Calculated properties

TiRu [Imma] by BEEF-vdW → N(E) within ~0.2 eV of EF 0.802 states/eV per atom, average electron speed at the Fermi level 3.878 10⁵ m/s
Bi1 Cu1 In2 [R3m, No. 160], +1.2% (0001) biaxial strain by r2SCAN-L → N(E) within ~0.2 eV of EF 0.431 states/eV per atom, average electron speed at the Fermi level 8.962 10⁵ m/s
V2Se3 [R-3c] by r2SCAN (remark: not the ground state; doubtful) → N(E) within ~0.2 eV of EF 0.838 states/eV per atom
C1 Nb3 Sn1 [Cmcm, No. 63] by LDA → N(E) within ~0.2 eV of EF 0.634 states/eV per atom
Co1 Ni1 Si1 [P6_3/mmc, No. 194] by optB88-vdW (remark: doubtful: the average over energy may be far from the value at the Fermi level itself, and can even change the other way) → N(E) within ~0.2 eV of EF 0.715 states/eV per atom
Co3 Ni2 Pd1 Pt2 [Pmmm, No. 47], ε_[001] = -1.2%, uniaxial by PBEsol → N(E) within ~0.2 eV of EF 1.204 states/eV per atom, spin polarization ratio near the Fermi energy -66.99 %, maximum site-projected spin moment 1.848 Bohr magnetons, E(ε) − E(0) 1.128 meV/atom, longitudinal stress in uniaxial tension (+) or compression (−) -2.410 GPa
Co1 Hf4 Zr1 [P4/mmm, No. 123], ε_[001] = +1.2%, uniaxial by PBEsol → N(E) within ~0.2 eV of EF 1.054 states/eV per atom, E(ε) − E(0) 0.856 meV/atom, longitudinal stress in uniaxial tension (+) or compression (−) 1.000 GPa
Au1 Li1 Pd6 [P4/mmm, No. 123] by HISS+SOC → N(E) within ~0.2 eV of EF 0.664 states/eV per atom
NaCl-type HgTe, at p = 1 GPa by HSE06 → N(E) within ~0.2 eV of EF 0.467 states/eV per atom, average electron speed at the Fermi level 9.188 10⁵ m/s
Bi1 Zr1 [P2_13, No. 198] by HSE12 → N(E) within ~0.2 eV of EF 0.353 states/eV per atom, Hill shear modulus 60.00 GPa, VRH-averaged elastic modulus E 151.0 GPa, second-order elastic constant C11 206.3 GPa, second-order elastic constant C12 53.26 GPa, second-order elastic constant C44 50.96 GPa
Al5 Pt3 Ti1 [Imm2, No. 44], ε_[100] = +2%, uniaxial by PBEsol → N(E) within ~0.2 eV of EF 0.572 states/eV per atom, E(ε) − E(0) 3.048 meV/atom, longitudinal stress in uniaxial tension (+) or compression (−) 3.059 GPa
Co1 Ir1 Sr1 [Imma, No. 74] by LDA → N(E) within ~0.2 eV of EF 1.396 states/eV per atom, spin polarization ratio near the Fermi energy -66.39 %, maximum site-projected spin moment 1.388 Bohr magnetons
Al1 Cd3 Ni4 [I4/mmm, No. 139] by WC → N(E) within ~0.2 eV of EF 0.593 states/eV per atom
Cu4 Pd1 Sr1 [P-6m2, No. 187], +1.5% biaxial strain parallel to (0001), zero out-of-plane strain by N12 (remark: doubtful: the k-mesh, or the interpolation on it, may be too coarse) → N(E) within ~0.2 eV of EF 0.310 states/eV per atom
C2 Hf3 Mo2 N3 [R3m, No. 160], at p = 7.5 GPa by HSE06 → N(E) within ~0.2 eV of EF 0.305 states/eV per atom
Mo5 Nb2 [I4/mmm, No. 139] by AM05 → N(E) within ~0.2 eV of EF 0.538 states/eV per atom
In4 Sc1 [P2_1/m, No. 11], cell parameters taken from YIn4 by HSEsol → N(E) within ~0.2 eV of EF 0.423 states/eV per atom
Co3 Ir1 [Immm, No. 71] by r2SCAN → N(E) within ~0.2 eV of EF 0.767 states/eV per atom, average electron speed at the Fermi level 4.062 10⁵ m/s, spin polarization ratio near the Fermi energy -61.02 %, maximum site-projected spin moment 2.095 Bohr magnetons
Ni1 Ta3 W2 [Cm, No. 8], cell parameters taken from W2Mo3Ni by r2SCAN+rVV10 → N(E) within ~0.2 eV of EF 0.780 states/eV per atom
Mo3 Nb4 W2 [P-3m1, No. 164] by LDA → N(E) within ~0.2 eV of EF 0.568 states/eV per atom
Au1 Ir1 Y2 [Fm-3m, No. 225] by r2SCAN → N(E) within ~0.2 eV of EF 0.493 states/eV per atom, average electron speed at the Fermi level 7.092 10⁵ m/s, Hill shear modulus 38.52 GPa, VRH-averaged elastic modulus E 104.1 GPa, second-order elastic constant C11 167.8 GPa, second-order elastic constant C12 90.59 GPa
TaNbN2 [Cm], at 3 GPa by PBEsol → N(E) within ~0.2 eV of EF 0.265 states/eV per atom
CdGaBiSe [R3m] by LDA → N(E) within ~0.2 eV of EF 0.042 states/eV per atom
Cr1 Ge1 Mn2 S6 [R3, No. 146], under uniaxial strain of +4.5% in the [0001] direction, other dimensions fixed by HSE06 → N(E) within ~0.2 eV of EF 0.172 states/eV per atom, spin polarization ratio near the Fermi energy 38.80 %, maximum site-projected spin moment 3.839 Bohr magnetons
Ni4 U1 Zn1 [F-43m, No. 216] by r2SCAN → N(E) within ~0.2 eV of EF 0.918 states/eV per atom
Ga2 Ir2 Mg1 [P4/mbm, No. 127], at p = 6 GPa by optB88-vdW → N(E) within ~0.2 eV of EF 0.249 states/eV per atom
CuTi2Sb3 [P-4m2], +1.8% shear strain between [100] and [001] by LDA → N(E) within ~0.2 eV of EF 0.749 states/eV per atom, E(ε) − E(0) 1.013 meV/atom, shear stress 0.964 GPa
Al1 Rh6 Zr1 [P4/mmm, No. 123], +1% (001) biaxial strain by mBEEF → N(E) within ~0.2 eV of EF 0.701 states/eV per atom
ZnIrF6 [R-3] by vdW-DF-C09 → N(E) within ~0.2 eV of EF 0.846 states/eV per atom, spin polarization ratio near the Fermi energy -94.93 %, maximum site-projected spin moment 0.646 Bohr magnetons
As1 Sc4 Te4 [I4/m, No. 87] by PBEsol → N(E) within ~0.2 eV of EF 0.350 states/eV per atom
Lu2FeGaC [P4/mmm] by r2SCAN+rVV10 → N(E) within ~0.2 eV of EF 0.568 states/eV per atom
Cu3 Mo1 Ti4 [P4/mmm, No. 123] by LDA → N(E) within ~0.2 eV of EF 1.252 states/eV per atom, spin polarization ratio near the Fermi energy -0.24 %, maximum site-projected spin moment 0.348 Bohr magnetons